Calculated properties

r2SCAN meta-GGA gives BaMo$_{2}$O$_{12}$P$_{2}$ (space group P2$_{1}$/c) (at 600 K) a lattice heat conductivity of 1.4 W/mK, a lattice thermal conductivity without isotope scattering of 1.4 W/mK, a lattice thermal conductivity of a polycrystal with 100 nm grains of 1.3 W/mK, a lattice component of thermal diffusivity of 0.51 mm²/s, an isochoric heat capacity per unit volume of 2.68 MJ/(m³ K) and an anharmonic linewidth/frequency (heat-capacity-weighted, %) of 4.2. r2SCAN + SOC predicts that PS$_{2}$ScSe$_{2}$ (space group P$\bar{1}$) has a Seebeck coefficient along the maximum-conductivity direction at zero doping and T = 900 K of -642 μV/K, a Seebeck coefficient S of the undoped material at 900 K along the axis of second-highest conductivity of -515 μV/K and a thermoelectric power of the undoped crystal along its least conducting principal axis at 900 K of 305 μV/K. r2SCAN meta-GGA gives Zn2GeO4 (space group P4122) (at 300 K) a frequency ω at which the normalized cumulative κ$_{L}$ reaches 50% of 57 cm⁻¹ and a frequency ω at which the normalized cumulative κ$_{L}$ reaches 90% of 101 cm⁻¹. r2SCAN meta-GGA gives AgAlGeS$_{4}$ (space group I$\bar{4}$) (at 300 K) an upper cut-off frequency enclosing 50% of the integrated spectral thermal conductivity κ(ω) for 100 nm grains of 42 cm⁻¹ and an upper cut-off frequency enclosing 90% of the integrated spectral thermal conductivity κ(ω) for 100 nm grains of 118 cm⁻¹. r2SCAN + SOC predicts that mobile holes (h⁺) in BaGaGeH (space group P3m1) (remark: The undoped crystal's own electrons and holes change the coefficient by 10 μV/K or more up to 10¹⁸ per cm³ at 600 K and up to 10¹⁹ at 900 K, and the second set's often at heavier doping and lower temperature too. Those values, of which some even have their sign reversed, hang on the gap, and on giving electrons and holes the same relaxation time. r2SCAN usually makes a gap too narrow. HSE06 gives these bands a gap of 0.81 eV) has a Seebeck coefficient (1e+18 cm⁻³ doping, 600 K) of 512 μV/K, a Seebeck coefficient (1e+19 cm⁻³ doping, 600 K) of 352 μV/K, a Seebeck coefficient (1e+20 cm⁻³ doping, 600 K) of 188 μV/K and a Seebeck coefficient (1e+21 cm⁻³ doping, 600 K) of 93 μV/K. r2SCAN meta-GGA gives P$_{3}$Ti$_{5}$ (space group P6$_{3}$/mcm) a formation enthalpy of -1.21 eV atom⁻¹. HSE06 + SOC gives mobile holes (h⁺) in BaCuLaSeTe$_{2}$ (space group Cmcm) a Seebeck coefficient (1e+18 cm⁻³ doping, 900 K) of 638 μV/K, a Seebeck coefficient (1e+19 cm⁻³ doping, 900 K) of 443 μV/K, a Seebeck coefficient (1e+20 cm⁻³ doping, 900 K) of 251 μV/K and a Seebeck coefficient (1e+21 cm⁻³ doping, 900 K) of 92 μV/K. r2SCAN+rVV10 gives K$_{2}$MoO$_{2}$S$_{2}$ (space group C2/c) (at 300 K) a phononic part of the thermal conductivity for heat flow along the crystallographic a axis of 1.1 W/mK, a lattice thermal conductivity κ$_{l}$ in the b direction of 1.0 W/mK and a lattice part of the thermal conductivity along c of 1.0 W/mK.